We ran LAK on Ag3Cu3La2Sr (P-62m) and found that its density of states N(E) averaged over approximately EF ± 0.2 eV is 0.627 states/eV per atom.

We ran r²SCAN on InPd2AgAu (R3m) (on the lattice of AuAgCu2In) and found that its density of states N(E) averaged over approximately EF ± 0.2 eV is 0.346 states/eV per atom.

When SnNi3Y2Ge4 (P-4m2) is calculated with GGA-PBEsol, the density of states N(E) averaged over approximately EF ± 0.2 eV is 0.326 states/eV per atom.

We ran GGA-PBEsol on Ni3CoRu6 (P4mm) (-3.6% biaxial strain in the (001) plane) and found that its density of states N(E) averaged over approximately EF ± 0.2 eV is 1.306 states/eV per atom, its spin polarization near EF is -2.85 %, its E_strained − E_unstrained is 47.05 meV per atom and its ⟨σ∥⟩ (tension positive) is -18.34 GPa.

When PtCo2La6 (P-31m) is calculated with GGA-PBEsol, the density of states N(E) averaged over approximately EF ± 0.2 eV is 0.992 states/eV per atom, the VRH shear modulus G is 10.27 GPa, the VRH Young's modulus is 26.71 GPa, the elastic stiffness constant C11 is 49.57 GPa, the elastic stiffness constant C12 is 18.78 GPa and the elastic stiffness constant C13 is 10.68 GPa.

When Ga2B3NP4 (R3m) is calculated with GGA-PBEsol, the density of states N(E) averaged over approximately EF ± 0.2 eV is 0.107 states/eV per atom.

When Al2Rh4FeHg (P4/mmm) is calculated with GGA-PBEsol, the density of states N(E) averaged over approximately EF ± 0.2 eV is 0.278 states/eV per atom, the spin polarization near EF is -24.74 %, the VRH shear modulus G is 79.76 GPa, the VRH Young's modulus is 212.0 GPa, the elastic stiffness constant C11 is 319.9 GPa and the elastic stiffness constant C12 is 125.2 GPa.

When MoSrPO2 (P4/mmm) (at 12 GPa) is calculated with r²SCAN, the density of states N(E) averaged over approximately EF ± 0.2 eV is 0.283 states/eV per atom.

When PtBa4 (Pm-3m) (+0.75% biaxial strain in the (001) plane) is calculated with GGA-PBEsol, the density of states N(E) averaged over approximately EF ± 0.2 eV is 0.765 states/eV per atom, the E_strained − E_unstrained is 0.731 meV per atom and the ⟨σ∥⟩ (tension positive) is 0.309 GPa.

We ran r²SCAN on NiUP2 (P4/nmm) (+0.5% biaxial strain in the (001) plane) and found that its density of states N(E) averaged over approximately EF ± 0.2 eV is 0.649 states/eV per atom, its spin polarization near EF is 63.70 % and its max. atomic spin moment ms is 1.698 μ_B.

We ran HSE on AuMgBi (P3m1) and found that its density of states N(E) averaged over approximately EF ± 0.2 eV is 0.302 states/eV per atom and its mean magnitude of the group velocity on the Fermi surface is 10.96 10⁵ m/s.

We ran GGA-PBEsol on CuAg4Ba2Ge3 (P-4m2) (+1.5% biaxial strain in the (001) plane, other dimensions held) (remark: doubtful) and found that its density of states N(E) averaged over approximately EF ± 0.2 eV is 0.419 states/eV per atom.